DFT results

## hydroxylated m-ZrO2(001) at a bridging OH coverage of 7.5 nm⁻², surface Zr atom (bonded to 6 O, and to Cl of the adsorbate; 1.1 Å below the adsorbate-free surface's top heavy atom) beside the adsorbed product of the step O-H* + HfCl4 → O-HfCl3* + HCl, coverage 0.93 per nm²
r2SCAN on r2SCAN+rVV10 geometries results
remark: the product may have lower forms
atoms-in-molecules (AIM) charge on Zr in the ground state: 2.63 e
Bader atomic charge q(Zr) in the core-hole final state, hole charge counted: 2.68 e

## monoclinic HfZrO4 (hafnium zirconate) (space group No. 7), Mg-vacancy pair (Mg_Hf–V_O), polar orthorhombic phase, Hf and Zr in alternate (001) planes, charge 0, on the O site with 2 Hf at 2.04 to 2.13 Å and 1 Zr at 2.17 Å
DFT (r2SCAN) results
Bader charge on a single Zr atom at 5.5 Å from the defect centre: 2.67 e